Calculated properties

r2SCAN predicts that Bi₂Sn₂Te₃ (R-3m) has a r.m.s. velocity on the Fermi surface of 6.52 10⁵ m/s, a Drude plasma frequency for E ∥ a of 4.68 eV, a ħω_p,b of 4.68 eV and a plasma frequency for light polarized along c of 4.61 eV. r2SCAN gives ordered W₀.₇₅Mo₀.₂₅ (Fm-3m) a r.m.s. velocity on the Fermi surface of 8.75 10⁵ m/s. r2SCAN gives YZrN₂ (R-3m) a r.m.s. velocity on the Fermi surface of 8.91 10⁵ m/s, a Drude plasma frequency for E ∥ a of 5.93 eV, a ħω_p,b of 5.93 eV and a plasma frequency for light polarized along c of 6.37 eV. r2SCAN predicts that TaMoN (P4/nmm) has a r.m.s. velocity on the Fermi surface of 7.88 10⁵ m/s, a Drude plasma frequency for E ∥ a of 6.62 eV, a ħω_p,b of 6.62 eV and a plasma frequency for light polarized along c of 2.05 eV. r2SCAN predicts that Sc₃SeS₃ (Cm) has a r.m.s. velocity on the Fermi surface of 3.06 10⁵ m/s, a Drude plasma frequency for E ∥ a of 2.13 eV, a ħω_p,b of 2.82 eV and a plasma frequency for light polarized along c of 0.93 eV. r2SCAN gives AgSb₂As (P4mm) a r.m.s. velocity on the Fermi surface of 9.52 10⁵ m/s, a Drude plasma frequency for E ∥ a of 6.17 eV, a ħω_p,b of 6.17 eV and a plasma frequency for light polarized along c of 5.40 eV. r2SCAN gives AlGe (Pmma) a r.m.s. velocity on the Fermi surface of 9.15 10⁵ m/s, a Drude plasma frequency for E ∥ a of 6.49 eV, a ħω_p,b of 6.16 eV and a plasma frequency for light polarized along c of 1.78 eV. r2SCAN gives VRhB₃ (Cmcm) a r.m.s. velocity on the Fermi surface of 3.87 10⁵ m/s, a Drude plasma frequency for E ∥ a of 4.21 eV, a ħω_p,b of 2.88 eV and a plasma frequency for light polarized along c of 4.08 eV. r2SCAN predicts that TiAg2 (P-3m1) has a r.m.s. velocity on the Fermi surface of 4.24 10⁵ m/s, a Drude plasma frequency for E ∥ a of 5.67 eV, a ħω_p,b of 5.67 eV and a plasma frequency for light polarized along c of 3.27 eV. r2SCAN predicts that AuZn₂ (Pnma) has a r.m.s. velocity on the Fermi surface of 11.59 10⁵ m/s, a Drude plasma frequency for E ∥ a of 6.71 eV, a ħω_p,b of 8.59 eV and a plasma frequency for light polarized along c of 7.67 eV. r2SCAN gives Sn4As3Se (I4/mmm) a r.m.s. velocity on the Fermi surface of 9.92 10⁵ m/s. r2SCAN gives Ti₅Sb₃ (P6₃/mcm) a r.m.s. velocity on the Fermi surface of 2.16 10⁵ m/s, a Drude plasma frequency for E ∥ a of 1.63 eV, a ħω_p,b of 1.63 eV and a plasma frequency for light polarized along c of 2.88 eV.